Computed values

Calculations on the reaction O-H* + MoF6 → O-MoF5* + HF at a full inhibitor layer of butylphosphonic acid (bound by BuPO3H2 + OH* → PC4H10O3* + H2O; 5.4 per nm²), less one molecule per cell, on amorphous Al2O3 with 7.2×10¹⁴ OH/cm² (1.11 nm² cell) with r2SCAN+rVV10 (remark: one patch of a glass that a learned potential made; the reference layer relaxed to a lower form; the slab has a lower form) yield a length of the reacting H–F bond in the transition-state structure of 1.12 angstrom, a length of the reacting Mo–O bond in the transition-state structure of 1.94 angstrom, a length of the reacting O–H bond in the transition-state structure of 1.22 angstrom and a length of the reacting Mo–F bond in the transition-state structure of 2.31 angstrom.